Calculated properties

VRh (Cmmm), -0.75% uniaxial strain along [010] by DFT (r2SCAN) => lattice parameter a 5.758 angstrom, unit-cell parameter b 6.652 angstrom, unit-cell parameter c 2.798 angstrom, ρ_calc 9.534 g/cm3, mean nearest-neighbour distance 2.485 angstrom, shortest V nearest-neighbour distance 2.341 angstrom
manganese ditelluride (R-3m) by rev-vdW-DF2 => lattice parameter a 3.766 angstrom, unit-cell parameter c 37.07 angstrom, ρ_calc 6.786 g/cm3, mean nearest-neighbour distance 2.664 angstrom, shortest Mn nearest-neighbour distance 2.660 angstrom, first-shell Mn bond distance (max.) 2.672 angstrom; vs expt.: MnTe2 (Pa-3): density = 6.15 g/cm³ (from lattice constant)